Within MACE-MPA-0 (machine-learned potential), Hf2NiSi2 in P4/mbm is found to have an elastic stiffness coefficient c44 of 132.8 GPa, a max. Γ phonon freq. (computed cell) of 371.9 cm-1, a Poisson's ratio (Voigt–Reuss–Hill average) of 0.271, a longitudinal wave velocity of the polycrystalline aggregate of 5.070 km/s, a shear sound speed (polycrystalline) of 2.843 km/s and a θD from elastic constants of 376.8 K. PtNiCu2 in I-4m2 was studied in EAM (force field), where its elastic stiffness coefficient c44 equals 95.87 GPa and its Poisson's ratio (Voigt–Reuss–Hill average) equals 0.349. Within PET-OMAD-S (machine-learned potential), ordered Mg0.6Hg0.4Se in I-4m2 is found to have an elastic stiffness coefficient c44 of 19.32 GPa, a Poisson's ratio (Voigt–Reuss–Hill average) of 0.375, a longitudinal wave velocity of the polycrystalline aggregate of 3.494 km/s, a shear sound speed (polycrystalline) of 1.564 km/s and a θD from elastic constants of 174.7 K. Within GGA-PBEsol, TiPd2Zn in I4/mmm is found to have an elastic stiffness coefficient c44 of 85.29 GPa and a Poisson's ratio (Voigt–Reuss–Hill average) of 0.339.